First-principles data

atomic I adsorbed on Si-terminated C54-TiSi2(111) precovered with 4.4 CH3CH(CH3)O per nm², 1.36 nm² cell | r2SCAN+rVV10//rev-vdW-DF2 (remark: the same calculation in rev-vdW-DF2 missed its lab check on clean surfaces; the surface itself rearranges; the layer rearranges into a higher form than its reference, and a lower one may exist; the layer has a lower arrangement that the search missed; the search may have missed a lower arrangement of the layer) | ΔE<sub>ads</sub> (negative for stable adsorption): -2.15 eV | ΔΔE_ads vs. clean surface (positive = weaker binding): 0.30 eV
H<sub>2</sub>O<sub>2</sub> on CH<sub>2</sub>CHCH<sub>2</sub>/Rh(111) at a precoverage of 3.0 CH<sub>2</sub>CHCH<sub>2</sub>/nm², 1.01 nm² cell | rev-vdW-DF2 (remark: this method missed its lab check on clean surfaces) | ΔE<sub>ads</sub> (negative for stable adsorption): -0.60 eV
CH<sub>4</sub> on a free-standing MoSe<sub>2</sub> monolayer, coverage 0.66 per nm², intact | r2SCAN+rVV10 (remark: not checked against measurements) | binding energy to the surface (negative if bound): -0.12 eV
SiH<sub>2</sub>I<sub>2</sub> adsorbed on Ni-terminated δ-Ni<sub>2</sub>Si(100) (axes b < a < c) precovered with 13.4 Si per nm², 1.05 nm² cell | optB88-vdW//rev-vdW-DF2 (remark: the same calculation in rev-vdW-DF2 missed its lab check on clean surfaces) | ΔE<sub>ads</sub> (negative for stable adsorption): -0.73 eV
N<sub>2</sub> adsorption on clean Ia-3 In<sub>2</sub>O<sub>3</sub>(111), coverage 0.56 per nm², intact | r2SCAN+rVV10 in VASP | binding energy to the surface (negative if bound): -0.24 eV
O<sub>3</sub> on CH<sub>3</sub>/Ru(0001) at a precoverage of 5.9 CH<sub>3</sub>/nm², 1.02 nm² cell | rev-vdW-DF2 (remark: this method missed its lab check on clean surfaces; includes a transfer of charge that depends on the cell, and is probably overstated; an adsorbed state may be short-lived; only a state on top of the layer, and a chemisorbed one may have been missed; it may split as it lands) | ΔE<sub>ads</sub> (negative for stable adsorption): -0.93 eV
EtSH adsorbed on Si(100)-(2×1), with one Br on each dimer atom, coverage 0.85 per nm², intact | rev-vdW-DF2//r2SCAN+rVV10 (remark: not checked against measurements) | binding energy to the surface (negative if bound): -0.27 eV
CH<sub>3</sub>CH(CH<sub>3</sub>)CH<sub>3</sub>/D0_23-ZrAl<sub>3</sub>(110) (Al-terminated) | r2SCAN+rVV10//rev-vdW-DF2 (remark: the same calculation in rev-vdW-DF2 missed its lab check) | ΔE<sub>ads</sub> (negative for stable adsorption): -0.34 eV | formation energy relative to CH<sub>4</sub>(g) and H<sub>2</sub>(g): 1.81 eV